First-principles data

| crystal | symmetry | system | functional | remark | result |
|---|---|---|---|---|---|
| diamond (carbon) | - | Ni<sub>C</sub>, charge +2, atom: C with 3 C at 1.50 Å and 1 Ni at 1.77 Å, 1.8 Å from the defect | r2SCAN ΔSCF | such values missed their lab check; one k-point can split like atoms by about 0.3 eV | initial-state term of ΔE<sub>B</sub>(C 1s) (defective minus perfect crystal) 1.88 eV |
| amorphous InGaZnO4 of low density (5.53 g/cm³) | - | Zn atom (neighbours O at 1.91, 1.99 and 2.06 Å; H at 1.63 Å; nearest metal Zn at 2.71 Å; 1.63 Å from the defect) at an O vacancy holding one H (charge -1; as H on metal; the missing O was bonded to 3 In and 1 Zn; nearest metals Zn at 2.1 Å, In at 2.3 Å, In at 2.5 Å, In at 2.5 Å and In at 2.8 Å) | r2SCAN ΔSCF | not checked against measurements; a learned potential made the glass; it may ionize in a larger cell; metals trap two of the electrons, and in HSE06 such forms are almost never as stable as charge +1; without the cell's charged background, about 0.2 eV higher per unit of positive charge | Zn 2p core-level shift (CLS) from the mean Zn binding energy in the pristine film 0.27 eV |
| 4H-carborundum | - | vanadium replacing Si neighboring the Si vacancy, 4H polytype, charge -2, spin 1/2, on the hexagonal site of Si and the quasi-cubic site of Si, about C1 symmetry, nucleus: C with 3 Si at 1.79 to 1.81 Å, 3.31 Å from the atom with the most spin | HSE06 hybrid DFT | the ground state is unsure | smallest-magnitude principal component of the carbon-13 HFC tensor 40.0 MHz; intermediate-magnitude principal value of the ¹³C hyperfine tensor 40.2 MHz; A(¹³C) principal value (largest in magnitude) 90.6 MHz; core spin-polarisation contribution to the ¹³C Fermi contact term -18.8 MHz |
| ZnF<sub>2</sub>(110) slab | - | reaction Zn* + F* + CF3COOH(g) → Zn(CF3COO)* + HF(g) at a top Zn atom (originally bonded to 5 F), 1.65 nm² slab cell | RPBE//r2SCAN+rVV10 | not checked against measurements | reaction energy of ligand uptake 0.03 eV |
| near-interface V_O, SiO<sub>2</sub> on the polar faces of Al<sub>0.25</sub>Ga<sub>0.75</sub>N | - | 1.0 Å into amorphous SiO<sub>2</sub> from interface 1 (metal-polar Al<sub>0.25</sub>Ga<sub>0.75</sub>N(0001)/SiO<sub>2</sub>) | HISS | one site in one model; the same calculation in HSE06 missed its lab check | Fermi level position above the Al<sub>0.25</sub>Ga<sub>0.75</sub>N VBM where the stable charge state changes between 0 and -2 4.47 eV |
| unsupported 6-cation-layer (111) slab cleaved from ferroelectric o-HfO<sub>2</sub> (Pca21) | - | polar axis c, with 1 × (OH⁻ added on the positive face and H⁺ added on the negative face), doped with 1 Ti for Hf per 45 Å² cell, dopants in the outermost cation layer at the polarization's negative face | r2SCAN on r2SCAN+rVV10 geometries | not checked against measurements | doping reaction energy (reactant: rutile TiO<sub>2</sub>, by-product: monoclinic HfO<sub>2</sub>) 0.108 eV per Ti |
| normal Si-O bond close to the Si(001)/SiO<sub>2</sub> interface | - | 0.7 Å into the amorphous SiO2 from interface 1, total charge 0, reaction: among the atoms of Si-O + HCl, a step that breaks Cl-H and forms Si-Cl and O-H | r2SCAN meta-GGA | one path at one site in one model; a more direct path may be much lower; not checked against measurements | barrier for the forward reaction 1.67 eV; activation energy of the reverse reaction 0.18 eV |
| single Pd atom adsorbed on clean NiAl(110) | - | - | r2SCAN+rVV10 | - | d<sub>TS</sub>(ad–Al), shortest, lowest-barrier hop 2.32 angstrom; height above the topmost atom of the clean surface at the saddle point of the lowest-barrier hop 1.74 angstrom; atoms-in-molecules (AIM) charge at the saddle point of the minimum-barrier hop -0.71 e; abs(m<sub>s</sub>) of the adatom from Hirshfeld partitioning, saddle point of the lowest-barrier hop 0.00 μ_B |
| amorphous gallium-zinc oxide (1:2 Ga:Zn) | - | O atom (neighbours Ga at 1.83 Å (which has 4 O), Ga at 1.84 Å (4 O), Zn at 1.97 Å (4 O)), quenched structure 2, no defects, broadening of 1 eV, energy axis shifted so the ZnO peak matches experiment | LAK with a full core hole on r2SCAN geometries | such values missed their lab check; a learned potential made the glass | leading-edge position of the O K-edge XAS at σ<sub>abs</sub> = 0.25 Mb 532.70 eV; center of gravity of the O K-edge absorption from 528 to 548 eV 538.91 eV; O K-edge XANES peak energy (peak 1 of 4) 535.5 eV; O K-edge NEXAFS peak energy (2nd peak out of 4) 537.1 eV; hν at O K-edge XAS peak 3 of 4 541.2 eV; O K-edge XAS peak position (4th of 4 peaks) 544.8 eV |
| *Si<sub>2</sub>H<sub>6</sub> → *SiH<sub>3</sub>SiH<sub>2</sub> + *H on Ir(211) predosed with fluorine to 12.8 atoms nm⁻² | - | slab cell with a surface area of 1.09 nm² | harmonic transition-state theory on r2SCAN+rVV10//rev-vdW-DF2 | the same calculation in rev-vdW-DF2 missed its lab check on clean surfaces' barriers; the layer rearranges into a higher form than its reference, and a lower one may exist; a pose with a barely broken bond is lower; an adsorbed state may be short-lived; it may split as it lands; the barrier may be too low, as DFT didn't follow the whole path; an earlier saddle may be higher | log10 of the rate constant of the forward reaction in s⁻¹ at 200 °C 11.6; log10 of the rate constant of the forward reaction in s⁻¹ at 300 °C 11.9; log10 of the rate constant of the forward reaction in s⁻¹ at 400 °C 12.1 |
| O<sub>2</sub> molecule at an interstitial site in amorphous InGaZnO with an In:Ga:Zn ratio of 1:1:2 | - | at a site beside a void where it rests at charge 0 as a triplet O2 molecule, with O bonded to Zn at 2.38 Å, Zn at 2.41 Å, and O bonded to no metal | HSE06 hybrid DFT | a learned potential made the glass; not checked against measurements, and a related check on crystals missed; one site in one model | trap depth E<sub>c</sub> − E<sub>t</sub> (0/2-) 0.69 eV; trap depth E<sub>c</sub> − E<sub>t</sub> (0/-) 0.62 eV; trap depth E<sub>c</sub> − E<sub>t</sub> (-/2-) 0.76 eV |
| beta-gallium sesquioxide | C2/m, monoclinic | nearest-neighbor Al<sub>Ga</sub>–Li<sub>Ga</sub> pair, charge -1, spin 1/2, on the Ga site with 4 O at a mean 1.84 Å and the Ga site with 6 O at a mean 2.00 Å, about C1 symmetry, nucleus: Ga with 6 O at 1.84 to 2.15 Å, 4.28 Å from the atom with the most spin | r2SCAN on HSE06 geometries | the isotropic part lacks core polarization; in a test radical the isotropic part was over 25% off the all-electron value | ⁶⁹Ga isotropic hyperfine coupling -8.26 MHz; Ga-69 dipolar hyperfine constant A<sub>dip</sub> (A∥ = A<sub>iso</sub> + 2A_dip) 0.23 MHz |